Ta-terminated rock-salt TaN(111) / hcp Ru(0001) junction, stacking from bottom to top, 3:4 coincidence cell, strain ≤ 0.2%, close-packed rows rotated by 30° from one crystal to the next / r²SCAN (remark: an idealized interface) / net charge per unit area of the bottom TaN from Bader analysis 5.8 e/nm² / net charge per unit area of the top Ru from Bader analysis -5.8 e/nm²
the Σ21 (111) twist grain boundary in rock-salt MgO / r²SCAN (remark: not checked against measurements) / E_GB 1.453 J/m^2 / excess volume normalized by grain boundary area 0.20 Å
beta-Si3N4 in P63/m, Tc on Si's site, in its lowest form at each charge / DD-r2SCAN (remark: not checked against measurements) / (0/-1) acceptor level above the valence band 3.69 eV / pressure coefficient of the (0/-1) charge transition level with respect to the valence band edge 6 meV/GPa / pressure derivative of the (0/-1) level depth below the conduction-band minimum 8 meV/GPa
h-BN in P63/mmc, Fe on B's site / r2SCAN+rVV10 (remark: this charge state isn't settled) / Q_Bader(Fe), q = +2 1.53 e / Q_Bader(Fe), q = +1 1.43 e
a-InGaZnO₄ obtained at a quenching rate of 270 K ps⁻¹, In atom (with a share of the trapped electrons; neighbours O at 2.10, 2.16 and 2.25 Å; nearest metal In at 2.81 Å; 2.71 Å from the defect) at interstitial H (charge -1; as a hydroxyl; nearest metals Zn at 2.4 Å, Zn at 2.5 Å, In at 2.7 Å, In at 2.8 Å and Ga at 3.2 Å) / LAK ΔSCF on r2SCAN geometries (remark: not checked against measurements; a learned potential made the glass; metals trap two of the electrons, and in HSE06 such forms are almost never as stable as charge +1; without the cell's charged background, about 0.2 eV higher per unit of positive charge) / indium 3d core-level binding energy minus its mean value in the film without defects -0.58 eV
clean (001) face of HfO₂ in the monoclinic phase, surface Hf atom (bonded to 5 O, and to Cl of the adsorbate; 0.8 Å below the adsorbate-free surface's top heavy atom; Hf-O 1.98 to 2.53 Å, Hf-adsorbate Cl 2.57 Å) beside reacted BCl3 (split into BCl2 (on Hf and O) and Cl (on Hf)), areal coverage of 0.95 per square nanometer / HSE06 ΔSCF on r2SCAN+rVV10 geometries (remark: its lab check passed, but had no case like this; the surface is metastable, as it has a lower form; its calibration, in a metal, may not carry over; other products may be lower; less sure for a transition metal in a compound) / Hf 4f7/2 binding energy (referenced to the vacuum level of the adsorbate-free surface, calibrated to one measured line) 21.98 eV
non-crystalline In–Ga–Zn oxide with [In]:[Ga]:[Zn] = 1:2:1, Ga atom (bonded to 5 O; 3.43 Å from the defect) at interstitial H (charge -1; as H on metal; nearest metals Ga at 1.6 Å, Zn at 2.1 Å, Ga at 2.7 Å, Ga at 3.1 Å and Ga at 3.2 Å) / r²SCAN (remark: not checked against measurements; a learned potential made the glass; usually not the lowest form at this charge; includes a lasting rearrangement of the glass; without the cell's charged background, about 0.2 eV higher per unit of positive charge; with the core hole its sign may differ) / initial-state Ga 1s core-level binding energy shift relative to the Ga average in the defect-free film -0.01 eV / Ga 1s binding energy shift in the initial-state approximation, relative to the same atom without the defect -0.28 eV
Cu2O(100) with 5.6 bridging OH per nm² (a model of copper's native oxide), reaction [C2H5O]* + Ru(tmm)(CO)3 → [C2H5O]Ru(tmm)(CO)2* + CO (Ru(tmm)(CO)3 = tricarbonyl(trimethylenemethane)ruthenium) at a full inhibitor layer of ethanol (bound by EtOH + OH* → C2H5O* + H2O; 5.6 per nm²), 1.43 nm² cell / optB88-vdW//r2SCAN+rVV10 (remark: not checked against measurements; from a constrained structure, not a true saddle) / transition-state energy referenced to the reactants at infinite separation 3.58 eV / barrier height measured from the adsorbed state 4.10 eV
gas-phase dissociative electron attachment e⁻ + Nb(NEt2)3 → Nb(NEt2)2 + NEt2⁻ / PBE0-D3(BJ)//ωB97X-D3(BJ) (remark: not checked against measurements) / thermochemical threshold at 0 K 2.54 eV
antipolar orthorhombic (Pbca) ZrO2 with Sb on 18.8% of the cation sites and compensating vacancies on 4.69% of the O sites, stress-free, one quasi-random Zr26Sb6O61 cell / r2SCAN+rVV10 (remark: not checked against measurements; a more distorted form of the stress-free antipolar phase is lower) / energy difference from the polar Pca2_1 phase, E − E(Pca2_1) 23.5 meV per formula unit
the gas-phase reaction [GaCl2I]2 → 2 GaCl2I / PBE0-D3(BJ) / reaction enthalpy for dissociation at 298 K 92.4 kJ/mol / entropy of reaction, ΔS_rxn (T = 298 K, P = 1 bar) 183 J/(mol K)
isolated neutral Ne–Na diatomic system, lowest-energy electronic solution found, classical scattering integral over the repulsive part of the pair potential, energy as E_CM / scalar-relativistic LDA (remark: not checked against measurements) / momentum transfer cross-section σ_mt at a collision energy of 100 eV 2.22 Å² / momentum transfer cross-section σ_mt at a collision energy of 300 eV 1.04 Å² / momentum transfer cross-section σ_mt at a collision energy of 1000 eV 0.435 Å² / momentum transfer cross-section σ_mt at a collision energy of 3000 eV 0.172 Å²